First-principles data

- orthorhombic scandium molybdate, Mg substitutional on Sc (MgSc), in the growth limit that most favours this defect: r²SCAN with HSE06 band edges E_f(q = +1, EF = E_VBM) 1.30 eV, E_f(q = 0, EF = E_VBM) 2.02 eV, E_f(q = -1, EF = E_VBM) 3.26 eV